Computed values

With PBEsol on HSE06 geometries, we obtain for Ir incorporated on the Ga sublattice in GaAs (gallium arsenide) (charge +1, spin 1/2, about C3v symmetry, nucleus: Ir with 4 As at 2.38 to 2.40 Å, part of the defect and with the most spin) (remark: transition-metal guests' couplings missed their lab check; sensitive to the k-mesh; much of the isotropic part may be the PAW potential's error; the PAW potential made test molecules' isotropic parts too large; the orbital term is left out, and may be large; the isotropic part lacks core polarization) an isotropic ¹⁹³Ir hyperfine coupling a of -8.68 MHz.
With PBEsol on HSE06 geometries, we obtain for interstitial Ir in beta-Si3N4 [P63/m] (charge -2, spin 1/2, about C3h symmetry, nucleus: Ir with 3 Si at 2.45 Å and 3 N at 2.57 Å, part of the defect and with the most spin) (remark: transition-metal guests' couplings missed their lab check; this charge is never the stable one; much of the isotropic part may be the PAW potential's error; the PAW potential made test molecules' isotropic parts too large; the orbital term is left out, and may be large; the isotropic part lacks core polarization) an isotropic ¹⁹³Ir hyperfine coupling a of 1889 MHz.
With PBEsol on HSE06 geometries, we obtain for interstitial Ir in monoclinic HfO2 [P2_1/c] (charge 0, spin 1/2, about C1 symmetry, nucleus: Ir with 4 O at 2.07 to 2.47 Å and 4 Hf at 2.51 to 2.83 Å, part of the defect and with the most spin) (remark: transition-metal guests' couplings missed their lab check; this charge is never the stable one; much of the isotropic part may be the PAW potential's error; the PAW potential made test molecules' isotropic parts too large; the orbital term is left out, and may be large; the isotropic part lacks core polarization) an isotropic ¹⁹³Ir hyperfine coupling a of 217 MHz.
With hybrid DFT (HSE06), we obtain for Ir on Ti's site in tetragonal SrTiO3 [I4/mcm] (charge +1, spin 1, about C1 symmetry, nucleus: Ir with 6 O at 1.88 to 1.98 Å, part of the defect and with the most spin) (remark: transition-metal guests' couplings missed their lab check; much of the isotropic part may be the PAW potential's error; the PAW potential made test molecules' isotropic parts too large; some of the distortion may be the host's own; the orbital term is left out, and may be large; the isotropic part lacks core polarization; in a test radical the isotropic part was over 25% off the all-electron value) an isotropic ¹⁹³Ir hyperfine coupling a of -77.4 MHz.